Calculated properties

Crystal	Symmetry	System	Theory	Surface energy [J m-2]
KTiPSe5(110)	C2/m	13.5 Å film	PET-OMAD-S (machine-learned potential)	0.3